{"compound": "InGaAl2O6", "space_group": "R3m", "system": "Mg substituting for Ga, 1 in 4", "method": "optPBE-vdW", "net spin magnetic moment per cell [Bohr magnetons]": 0.930, "highest spin magnetic moment among all atomic sites [Bohr magnetons]": 0.335}
{"compound": "Mn", "space_group": "I-43m", "system": "Zn substituting for Mn (site 3 of 4), 1 in 29", "method": "r²SCAN", "remark": "doubtful: the cells may be in different spin or electronic states, so their differences needn't come from the stated change", "net spin magnetic moment per cell [Bohr magnetons]": 31.98, "highest spin magnetic moment among all atomic sites [Bohr magnetons]": 4.146}
{"compound": "orthorhombic distrontium stannate (Sr₂SnO₄)", "space_group": "Cmce", "system": "point defect Ir_{Sn}, 1 of 4 replaced", "method": "PBEsol", "net spin magnetic moment per cell [Bohr magnetons]": 1, "highest spin magnetic moment among all atomic sites [Bohr magnetons]": 0.499}
{"compound": "triclinic In4 O12 Sn3", "space_group": "P1", "system": "point defect Hg_{In} (site 3 of 4), 1 of 8 replaced", "method": "PBEsol", "net spin magnetic moment per cell [Bohr magnetons]": 1, "highest spin magnetic moment among all atomic sites [Bohr magnetons]": 0.228}
{"compound": "tetragonal manganese mononitride (MnN)", "space_group": "I4/mmm", "system": "point defect O_{N}, 1 of 16 replaced", "method": "HISS", "remark": "doubtful: the result may have an error that comes from the set-up or the analysis", "net spin magnetic moment per cell [Bohr magnetons]": 0.300}
{"compound": "Hf2 S4 Te2 V1", "system": "point defect Cl_{S} (next to 1 Hf and 2 V) in a sheet, 1 of 12 replaced", "method": "PBEsol", "remark": "doubtful", "net spin magnetic moment per cell [Bohr magnetons]": 5.329}
{"compound": "OsRuP4", "space_group": "P2/m", "system": "Mn substituting for Ru, 1 in 8", "method": "r2SCAN+rVV10", "net spin magnetic moment per cell [Bohr magnetons]": 1, "highest spin magnetic moment among all atomic sites [Bohr magnetons]": 1.274}
{"compound": "wolframite-type magnesium wolframate", "system": "point defect Zr_{W}, 1 of 4 replaced", "method": "mBJ", "net spin magnetic moment per cell [Bohr magnetons]": 2, "highest spin magnetic moment among all atomic sites [Bohr magnetons]": 0.762}
{"compound": "InSbGeTe4", "space_group": "R3m", "system": "neutral Sb vacancy, 28-atom cell", "method": "rev-vdW-DF2", "remark": "doubtful: the moment doesn't fit the electron count, so bands are partly filled on this k-mesh", "net spin magnetic moment per cell [Bohr magnetons]": 0.545, "highest spin magnetic moment among all atomic sites [Bohr magnetons]": 0.048}
{"compound": "trigonal ordered Hf₀.₅Ti₁.₅SiC₃", "space_group": "P3m1", "system": "point defect Ta_{Hf}, 1 of 4 replaced", "method": "PBEsol", "net spin magnetic moment per cell [Bohr magnetons]": 0.972, "highest spin magnetic moment among all atomic sites [Bohr magnetons]": 0.047}
{"compound": "rhombohedral ordered W₀.₅Mo₀.₅S₂", "space_group": "R3m", "system": "point defect Al_{Mo} (site 2 of 2), with 16.7% aluminum", "method": "r²SCAN", "remark": "doubtful", "net spin magnetic moment per cell [Bohr magnetons]": 0.207, "highest spin magnetic moment among all atomic sites [Bohr magnetons]": 0.062}
{"compound": "trigonal Ir1 La1 O6 Sb1", "space_group": "P312", "system": "neutral point defect Oᵢ, 27 atoms per supercell", "method": "HSE12s", "net spin magnetic moment per cell [Bohr magnetons]": 3, "highest spin magnetic moment among all atomic sites [Bohr magnetons]": 0.730}
{"compound": "orthorhombic Ag1 C1 N1 O1", "space_group": "Cmcm", "system": "point defect Cr_{Ag}, 1 of 8 replaced", "method": "vdW-DF", "remark": "doubtful: the moment doesn't fit the electron count, so bands are partly filled on this k-mesh", "net spin magnetic moment per cell [Bohr magnetons]": 4.836, "highest spin magnetic moment among all atomic sites [Bohr magnetons]": 3.917}
{"compound": "In6Al2P7Sb", "space_group": "R3m", "system": "neutral In vacancy (site 6 of 6), 48-atom cell", "method": "r2SCAN+D3(BJ)-ATM", "remark": "doubtful: the moment doesn't fit the electron count, so bands are partly filled on this k-mesh", "net spin magnetic moment per cell [Bohr magnetons]": 1.75, "highest spin magnetic moment among all atomic sites [Bohr magnetons]": 0.476}
{"compound": "monoclinic O7 Pb1 Ti3", "space_group": "P2₁/m", "system": "point defect In_{Pb}, 1 of 4 replaced", "method": "AM05", "remark": "doubtful", "net spin magnetic moment per cell [Bohr magnetons]": 0.096, "highest spin magnetic moment among all atomic sites [Bohr magnetons]": 0.042}
{"compound": "tetragonal B2 Cu2 O6 Sr1", "space_group": "I4/mcm", "system": "point defect Ba_{Sr}, 1 of 4 replaced", "method": "r2SCAN+D3(BJ)", "remark": "not the ground state", "net spin magnetic moment per cell [Bohr magnetons]": 8, "highest spin magnetic moment among all atomic sites [Bohr magnetons]": 0.669}
{"compound": "cassiterite (tin(IV) oxide)", "system": "point defect Na_{Sn}, with 12.5% sodium", "method": "r2SCAN+D3(BJ)", "net spin magnetic moment per cell [Bohr magnetons]": 3, "highest spin magnetic moment among all atomic sites [Bohr magnetons]": 0.514}
{"compound": "Hf4S3Se4Te", "space_group": "Pm", "system": "neutral S vacancy (site 2 of 3), 24-atom cell", "method": "PBEsol", "remark": "doubtful: the moment doesn't fit the electron count, so bands are partly filled on this k-mesh", "net spin magnetic moment per cell [Bohr magnetons]": 1.504, "highest spin magnetic moment among all atomic sites [Bohr magnetons]": 0.522}
{"compound": "CsGdMnSe3", "space_group": "Cmcm", "system": "Sb substituting for Se (next to 2 Mn), 1 in 18", "method": "PBEsol", "remark": "not the ground state", "net spin magnetic moment per cell [Bohr magnetons]": 71, "highest spin magnetic moment among all atomic sites [Bohr magnetons]": 7.018}
{"compound": "monoclinic Cu1 La1 Se2", "space_group": "P2₁/c", "system": "point defect P_{Se} (3-fold site), 1 of 16 replaced", "method": "r²SCAN", "remark": "doubtful", "net spin magnetic moment per cell [Bohr magnetons]": 0.407, "highest spin magnetic moment among all atomic sites [Bohr magnetons]": 0.072}
{"compound": "phenacite-type trigermanium tetranitride", "system": "point defect Mg_{Ge}, 1 of 12 replaced", "method": "Hartree-Fock", "remark": "doubtful: the cell isn't fully relaxed", "net spin magnetic moment per cell [Bohr magnetons]": 2, "highest spin magnetic moment among all atomic sites [Bohr magnetons]": 0.772}
{"compound": "Cu2ZnSiS4", "space_group": "Pc", "system": "Br substituting for S (site 2 of 4), 1 in 16", "method": "vdW-DF2", "net spin magnetic moment per cell [Bohr magnetons]": 0.999, "highest spin magnetic moment among all atomic sites [Bohr magnetons]": 0.231}
{"compound": "perovskite barium metastannate", "system": "point defect Ca_{Sn}, 1 of 8 replaced", "method": "rev-vdW-DF2", "remark": "doubtful: the moment doesn't fit the electron count, so bands are partly filled on this k-mesh", "net spin magnetic moment per cell [Bohr magnetons]": 0.910, "highest spin magnetic moment among all atomic sites [Bohr magnetons]": 0.051}
{"compound": "orthorhombic Ba1 Cd1 S2", "space_group": "Pnma", "system": "point defect Tl_{Cd}, 1 of 8 replaced", "method": "HSE06", "remark": "doubtful", "net spin magnetic moment per cell [Bohr magnetons]": 0.000, "highest spin magnetic moment among all atomic sites [Bohr magnetons]": 0.000}